1. zinc-blende CdS (F-43m), at 3 GPa: revPBE (remark: doubtful: it includes the strain energy of another functional's geometry) enthalpy relative to the wurtzite structure 1.17 meV/atom